Calculated properties

formula; space group; method; result
Ge1 K4 O4; P-1; r2SCAN meta-GGA; "root mean square displacement (RMSD) of K along the crystallographic a axis at 298 K 0.137 angstrom; √⟨u_b²⟩ of K at 298 K 0.142 angstrom; 298 K rms displacement ⟨u_c²⟩^(1/2) of potassium atoms 0.150 angstrom; root mean square displacement (RMSD) of Ge along the crystallographic a axis at 298 K 0.102 angstrom; √⟨u_b²⟩ of Ge at 298 K 0.101 angstrom; 298 K rms displacement ⟨u_c²⟩^(1/2) of germanium atoms 0.107 angstrom"
BaSrSn; Pnma; r2SCAN meta-GGA; static dielectric constant 28
hexagonal Ga2S3; P61; r2SCAN meta-GGA; "percent a-axis strain at 1% volumetric strain 0.41; per cent change in c-axis length for a unit-cell volume change of 1 per cent 0.18"
CaBi2FeO6; R3; r2SCAN+U and HSE06; "highest electromechanical coupling k² in the thickness-shear mode 15.6 %; maximum effective transverse piezoelectric stress constant of a clamped thin film 2.51 C m⁻²; largest energy harvesting figure of merit e31,f²/ε 18.9 GPa"